First-principles data

Calculations on the reaction Si-O + HF → Si-F + H-O of one molecule with one Si-O bond in non-crystalline Si$_4$O$_5$N$_2$ (at one 1.65 Å bond picked for a low product, with the attacked Si bonded to 2 O and 2 N, and the leaving O to 2 Si at an angle of 91° to the bond, in the product) with r²SCAN+rVV10 (remark: a learned potential made the glass; the attacked bond doesn't fully break) yield a net Bader charge of the silicon atom under attack of 3.20 e, a net Bader charge on the departing O of -1.48 e, a Bader charge on the F atom of the molecule of -0.86 e and a QTAIM charge of the transferred H atom of 0.67 e.
With r²SCAN+rVV10, we obtain for the reaction Si-N + HF → Si-F + H-N of one molecule with one Si-N bond in amorphous Si3N4 (at one 1.63 Å bond picked for a low transition state, with the attacked Si bonded to 4 N, and the leaving N to 2 Si at an angle of 113° to the bond, before the molecule comes) (remark: a learned potential made the glass) a net Bader charge of the silicon atom under attack of 3.05 e and a net Bader charge on the departing N of -2.21 e.
Calculations on the reaction Si-C + H2 → Si-H + H-C of one molecule with one Si-C bond in non-crystalline SiC hydrogenated to 42 at.% H (cell formula Si$_{40}$C$_{44}$H$_{60}$) (at one 1.94 Å bond picked for a low transition state, with the attacked Si bonded to 3 C and 1 Si, and the leaving C to 1 H and 3 Si at angles of 105°, 111° and 112° to the bond, before the molecule comes) with r²SCAN+rVV10 (remark: the glass is a bond-switching model) yield a net Bader charge of the silicon atom under attack of 2.20 e and a net Bader charge on the departing C of -1.99 e.
Calculations on the reaction Si-F + HBr → Si-Br + HF of one molecule with one Si-F bond in Si$_{36}$F$_8$O$_{68}$ model of FSG (SiOF) containing 7 atom % F (at one 1.58 Å bond picked for a low product, with the attacked Si bonded to 1 F and 3 O, and the leaving F to 1 Si, before the molecule comes) with r²SCAN+rVV10 (remark: the glass is a bond-switching model) yield a net Bader charge of the silicon atom under attack of 3.28 e and a net Bader charge on the departing F of -0.84 e.
With r²SCAN+rVV10, we obtain for the reaction Si-O + HF → Si-F + H-O of one molecule with one Si-O bond in p-OSG (SiCOH) with 2 CH3 per 3 Si (cell composition Si$_{27}$C$_{18}$O$_{45}$H$_{54}$) (at one 1.62 Å bond picked for a low transition state, with the attacked Si bonded to 3 O and 1 C, and the leaving O to 2 Si at an angle of 136° to the bond, before the molecule comes) (remark: the glass is a bond-switching model) a net Bader charge of the silicon atom under attack of 3.15 e and a net Bader charge on the departing O of -1.64 e.
Calculations on the reaction Si-N + NH3 → Si-NH2 + H-N of one molecule with one Si-N bond in a-SiCN:H (39 at.% H, Si$_{36}$N$_{22}$C$_{28}$H$_{54}$) (at one 1.77 Å bond picked for a low transition state, with the attacked Si bonded to 2 N and 2 C, and the leaving N to 1 H and 2 Si at angles of 116° and 118° to the bond, with the molecule beside it, before it reacts) with r²SCAN+rVV10 (remark: the glass is a bond-switching model) yield a net Bader charge of the silicon atom under attack of 2.87 e, a net Bader charge on the departing N of -1.99 e, a Bader charge on the N atom of the molecule of -1.19 e and a QTAIM charge of the transferred H atom of 0.40 e.
Calculations on the reaction Si-O + H2O → Si-OH + H-O of one molecule with one Si-O bond in non-crystalline SiOₓ of composition x = 1.5 (Si$_{44}$O$_{66}$ cell) (transition state for attack on a representative 1.64 Å Si–O bond, attacked Si coordinated by 4 O, leaving O by 2 Si at 124° to that bond) with r²SCAN+rVV10 (remark: the glass is a bond-switching model; the highest of 2 saddles; a higher saddle may lie on the way) yield a net Bader charge of the silicon atom under attack of 3.26 e, a net Bader charge on the departing O of -1.56 e, a Bader charge on the O atom of the molecule of -1.37 e and a QTAIM charge of the transferred H atom of 0.66 e.
With r²SCAN+rVV10, we obtain for the reaction Si-CH3 + HF → Si-F + CH4 of one molecule with one Si-CH3 bond in OSG network (SiCOH) of composition Si$_{22}$C$_{22}$O$_{33}$H$_{66}$ with as many CH3 groups as silicon atoms (one representative bond, no molecule present yet, d(Si–C) = 1.84 Å, attacked Si bound to 3 O + 1 C, leaving C to 3 H + 1 Si, angles to the bond at C = 110°, 111°, 112°) (remark: the glass is a bond-switching model) a net Bader charge of the silicon atom under attack of 3.16 e and a net Bader charge on the departing C of -0.74 e.
With r²SCAN+rVV10, we obtain for the reaction Si-H + H2 → Si-H + H2 of one molecule with one Si-H bond in hydrogenated amorphous Si network (H$_{12}$Si$_{108}$) in which 10% of the atoms are H (at one 1.5 Å bond picked for a low transition state, with the attacked Si bonded to 1 H and 3 Si, and the leaving H to 1 Si, in the product) (remark: a learned potential made the glass) a net Bader charge of the silicon atom under attack of 0.51 e and a Bader charge of the molecule-derived attacking H of -0.62 e.
Calculations on the reaction Si-O + H2O → Si-OH + H-O of one molecule with one Si-O bond in non-crystalline silicon oxycarbide containing 9 atom % C but no H (simulation cell Si$_{42}$C$_{10}$O$_{64}$) (local environment of one bond selected as typical: 1.63 Å long, 3 O and 1 C on the attacked Si, 2 Si on the outgoing O, whose other bond lies at 139° to it, in the pre-reaction complex) with r²SCAN+rVV10 (remark: the glass is a bond-switching model; other bonds change too) yield a net Bader charge of the silicon atom under attack of 3.06 e, a net Bader charge on the departing O of -1.63 e, a Bader charge on the O atom of the molecule of -1.37 e and a QTAIM charge of the transferred H atom of 0.66 e.
Calculations on the reaction Si-O + HCl → Si-Cl + H-O of one molecule with one Si-O bond in carbon-doped oxide (SiCOH) with one CH3 for every three Si (amorphous Si$_{30}$C$_{10}$O$_{55}$H$_{30}$ model) (molecule-free starting geometry, one bond chosen for a low-lying saddle point: length 1.62 Å, target Si attached to 4 O, departing O attached to 2 Si at 122° relative to the bond) with r²SCAN+rVV10 (remark: the glass is a bond-switching model) yield a net Bader charge of the silicon atom under attack of 3.26 e and a net Bader charge on the departing O of -1.63 e.
Calculations on the reaction Si-O + HBr → Si-Br + H-O of one molecule with one Si-O bond in CH$_2$-bridged OSG (SiCOH) with CH$_2$ at 25% of the bridging sites (modeled as Si$_{32}$C$_{16}$O$_{48}$H$_{32}$) (with the unreacted molecule near a typical 1.62 Å bond between the Si to be attacked (4 O neighbors) and the leaving O (2 Si neighbors, bond angle 144°)) with r²SCAN+rVV10 (remark: the glass is a bond-switching model) yield a net Bader charge of the silicon atom under attack of 3.27 e, a net Bader charge on the departing O of -1.64 e, a Bader charge on the Br atom of the molecule of -0.15 e and a QTAIM charge of the transferred H atom of 0.17 e.